Simulation summary

Calculations on a surface O atom (bonded to Al, and to Si of the adsorbate; 1.0 Å above the adsorbate-free surface's top heavy atom) beside reacted SiHCl3 (split into Cl2HSi (on Al and O) and Cl (on Al)) on bare (0001) surface of α-Al2O3 (surface concentration Γ = 0.73 nm⁻²) with PBEsol ΔSCF on r2SCAN+rVV10 geometries (remark: its lab check passed, but had no case like this; other products may be lower) yield a core-level O 1s binding energy (from the vacuum level of the adsorbate-free surface, calibrated to one measured line) of 536.85 eV and a core-level O 1s binding-energy shift (relative to the substrate's own line) of 1.38 eV. With PBEsol ΔSCF on r2SCAN+rVV10 geometries, we obtain for an O atom (bonded to C, and to Hf of the surface) of intact adsorbed acetic acid on bare, unpassivated (001) surface of the monoclinic polymorph of HfO2 (surface concentration Γ = 0.95 nm⁻²) (remark: its lab check passed, but had no case like this; the surface is metastable, as it has a lower form; at best metastable, as a reacted form is lower; a bond of the surface opens) a core-level O 1s binding energy (from the vacuum level of the adsorbate-free surface, calibrated to one measured line) of 537.35 eV and a core-level O 1s binding-energy shift (relative to the substrate's own line) of 1.17 eV. Calculations on a surface O atom (bonded to Ga and 2 In; 2.9 Å below the adsorbate-free surface's top heavy atom) beside reacted (3-dimethylaminopropyl)dimethylindium (split into C6H15InN (on O) and CH3 (on In)) on InGaZnO4 (amorphous, bare surface) (surface concentration Γ = 0.86 nm⁻²) with HSE06 ΔSCF on r2SCAN+rVV10 geometries (remark: its lab check passed, but had no case like this; one small patch, and a learned potential made the glass; other products may be lower) yield a core-level O 1s binding energy (from the vacuum level of the adsorbate-free surface, calibrated to one measured line) of 535.87 eV and a core-level O 1s binding-energy shift (relative to the substrate's own line) of -0.18 eV. Calculations on a surface O atom (bonded to 2 Si; 2.7 Å below the surface's top heavy atom; one of 16 alike) of α-cristobalite SiO2(101) with a surface OCH3 density of 4.9 nm⁻² with PBEsol ΔSCF on r2SCAN+rVV10 geometries (remark: its lab check passed, but had no case like this) yield a core-level O 1s binding energy (from the vacuum level, calibrated to one measured line) of 537.01 eV and a core-level O 1s binding-energy shift (relative to the substrate's own line) of 0.15 eV. Calculations on an O atom (bonded to 2 Al at 1.67 to 1.70 Å with an angle of 149°; 5.4 Å into the amorphous Al2O3 from the electrode's outer plane) in a stack of amorphous Al2O3 between Mo(110) electrodes with PBEsol ΔSCF on r2SCAN geometries (remark: atoms' shifts narrowly missed their lab check; one small model of the interface; the stack has a lower, rebuilt form; the oxide's binding energies are probably too high) yield a core-level O 1s binding energy (from the Fermi level, calibrated to one measured line) of 530.80 eV. Calculations on a surface O atom (bonded to H and Zn, and to Mo of the adsorbate; 0.7 Å above the adsorbate-free surface's top heavy atom) beside the adsorbed product of the step O-H* + MoO2Cl2 → O-MoO2Cl* + HCl on hydroxyl-covered wurtzite-type ZnO(0001) bearing 5.6 bridge-bonded OH groups per square nanometer (surface concentration Γ = 0.92 nm⁻²) with HSE06 ΔSCF on r2SCAN+rVV10 geometries (remark: its lab check passed, but had no case like this; the slab has an unscreened polarization field; the slab's own field lowers the top's lines by roughly 0.2 eV against the substrate's; the product may have lower forms) yield a core-level O 1s binding energy (from the vacuum level of the adsorbate-free surface, calibrated to one measured line) of 535.52 eV and a core-level O 1s binding-energy shift (relative to the substrate's own line) of 2.40 eV. Calculations on an O atom (bonded to C, and to Ir of the surface) of intact adsorbed acetone on clean Ir(111) surface (surface concentration Γ = 0.98 nm⁻²) with RPBE ΔSCF on r2SCAN+rVV10 geometries yield a core-level O 1s binding energy (from the Fermi level, calibrated to one measured line) of 531.85 eV. With r2SCAN ΔSCF on r2SCAN+rVV10 geometries, we obtain for an O atom (in C8H10O2Ru; bonded to C; one of 2 alike) of the adsorbed product of the step Ru(dmbd)(CO)3 → Ru(dmbd)(CO)2* + CO* (dmbd = 2,3-dimethylbutadiene) on clean Rh(111) surface (surface concentration Γ = 1.01 nm⁻²) (remark: its lab check passed, but had no case like this; the product may have lower forms) a core-level O 1s binding energy (from the Fermi level, calibrated to one measured line) of 530.94 eV. Calculations on an O atom (bonded to C, and to 2 Mo of the surface) of intact adsorbed MeCHO on clean Mo(110) surface (surface concentration Γ = 0.89 nm⁻²) with RPBE ΔSCF on r2SCAN+rVV10 geometries yield a core-level O 1s binding energy (from the Fermi level, calibrated to one measured line) of 531.25 eV. Calculations on a surface O atom (bonded to Si, and to Zr of the adsorbate; 0.1 Å above the adsorbate-free surface's top heavy atom) beside reacted ZrCp(NMe2)3 (turned into C11H24N3Zr (with H from the slab, on O)) on OH/H-terminated Si(100)-(2×1) (one of each per dimer, all OH on the same side of the dimer row) (surface concentration Γ = 0.85 nm⁻²) with r2SCAN ΔSCF on r2SCAN+rVV10 geometries (remark: its lab check passed, but had no case like this; other products may be lower) yield a core-level O 1s binding energy (from the vacuum level of the adsorbate-free surface, calibrated to one measured line) of 534.73 eV. Calculations on an added O atom (bonded to 5 W at 1.96 to 2.32 Å; 3.5 Å into the electrode from the electrode's outer plane) at interstitial O (3.5 Å into the electrode from the electrode's outer plane) in a stack of monoclinic-phase HfO2(010) capacitor with W(110) electrodes and 5.6 excess O atoms per nm² with PBEsol ΔSCF on r2SCAN geometries (remark: atoms' shifts narrowly missed their lab check; one small model of the interface) yield a core-level O 1s binding energy (from the Fermi level, calibrated to one measured line) of 532.51 eV. With r2SCAN ΔSCF on r2SCAN+rVV10 geometries, we obtain for a surface O atom (bonded to Ru, and to C of the adsorbate; 0.8 Å above the adsorbate-free surface's top heavy atom) beside reacted PhSH (split into C6H5S (on O and Ru) and H (on Ru)) on O-precovered Ru(0001) (0.25 ML, hcp sites, 2×2) (surface concentration Γ = 0.99 nm⁻²) (remark: its lab check passed, but had no case like this; other products may be lower) a core-level O 1s binding energy (from the Fermi level, calibrated to one measured line) of 529.67 eV. Calculations on a surface O atom (bonded to 4 Zr; 2.5 Å below the surface's top heavy atom; one of 8 alike) of fluorinated monoclinic ZrO2(001), with 7.5 bridging F per nm² with PBEsol ΔSCF on r2SCAN+rVV10 geometries (remark: its lab check passed, but had no case like this) yield a core-level O 1s binding energy (from the vacuum level, calibrated to one measured line) of 536.59 eV and a core-level O 1s binding-energy shift (relative to the substrate's own line) of 0.38 eV.